| compound | case | theory | remark | log10 of the ZPE-corrected forward rate constant in s⁻¹ at 125 °C | log10 of the ZPE-corrected forward rate constant in s⁻¹ at 400 °C | log10(k<sub>rev</sub>/s⁻¹) with zero-point energy correction at 125 °C | log10(k<sub>rev</sub>/s⁻¹) with zero-point energy correction at 400 °C |
|---|---|---|---|---|---|---|---|
| O₂Si-back-bonded Si dangling bond near the SiO<sub>2</sub>/Si(110) interface | 1.4 Å into the amorphous SiO2 from interface 1, total charge +1, reaction: Si-H + H on an anion → bare Si + H2 | r2SCAN + transition-state theory with a kT/h prefactor | one path at one site in one model; the same calculation in HSE06 missed its lab check | 10.6 | 11.8 | 9.3 | 11.0 |